* CaGe4O9 [C2, No. 5]: r2SCAN largest Pockels coefficient 3.09 pm/V, largest n3r 18.2 pm/V, largest n3r over the permittivity along the field 1.53 pm/V
* GaBe2CuSe4 [I-42m, No. 121]: r2SCAN largest Pockels coefficient 0.85 pm/V, largest n3r 15.7 pm/V, largest n3r over the permittivity along the field 1.70 pm/V
* Sn3SrS4 [Pm, No. 6]: r²SCAN and r²SCAN+rVV10 largest Pockels coefficient 12.3 pm/V, largest n3r 371 pm/V, largest n3r over the permittivity along the field 10.9 pm/V
* ScMg2SbO6 [R3, No. 146]: r2SCAN largest Pockels coefficient 3.80 pm/V, largest n3r 26.4 pm/V, largest n3r over the permittivity along the field 1.95 pm/V
* AgZn2GaSe4 [I-42m]: r2SCAN largest Pockels coefficient 3.74 pm/V, largest n3r 70.2 pm/V, largest n3r over the permittivity along the field 6.99 pm/V
* AgBS2 [I-42d, No. 122]: r2SCAN largest Pockels coefficient 2.36 pm/V, largest n3r 43.4 pm/V, largest n3r over the permittivity along the field 4.58 pm/V
* GaCuI4 [I-4, No. 82]: r²SCAN and r²SCAN+rVV10 largest Pockels coefficient 6.65 pm/V, largest n3r 72.0 pm/V, largest n3r over the permittivity along the field 12.0 pm/V
* ordered Hf0.875Ti0.125O2 [P1, No. 1]: r2SCAN largest Pockels coefficient 10.7 pm/V, largest n3r 113 pm/V, largest n3r over the permittivity along the field 4.05 pm/V
* K2SmP2S7 [C2]: r²SCAN and r²SCAN+rVV10 largest Pockels coefficient 1.40 pm/V, largest n3r 12.5 pm/V, largest n3r over the permittivity along the field 1.30 pm/V
* Nb2O2(Se2O5)(SeO3)2 [Pc]: r2SCAN largest Pockels coefficient 2.32 pm/V, largest n3r 18.9 pm/V, largest n3r over the permittivity along the field 1.43 pm/V
* Ag2InAsS4 [P1]: r2SCAN largest Pockels coefficient 14.9 pm/V, largest n3r 426 pm/V, largest n3r over the permittivity along the field 23.9 pm/V
* BPS4 (boron thiophosphate) [I222, No. 23]: r²SCAN and r²SCAN+rVV10 largest Pockels coefficient 2.30 pm/V, largest n3r 16.5 pm/V, largest n3r over the permittivity along the field 3.05 pm/V